Calculated properties

At the B3LYP-D4/C-PCM with no outer waters level, aqueous [Mg(H3SiO4)(OH)(H2O)4] (octahedral, singlet, ligand bound by 1 O, protonated at O ×3; ligand, in any protonation state: silicate) shows an O-H bond distance (most positive H) of 0.970 Å, a zero-point energy of 413.3 kJ/mol and a number of atoms directly bonded to the magnesium atom of 6.

According to B3LYP-D4/C-PCM with no outer waters, [Fe(C2H4NO2)2(H2O)2] dissolved in water (octahedral, quintet, ligand bound by 2 amine N and 2 carboxyl O; ligand, in any protonation state: glycinate) has an O-H bond distance (most positive H) of 0.970 Å, a zero-point energy of 492.3 kJ/mol and a number of atoms directly bonded to the iron atom of 6.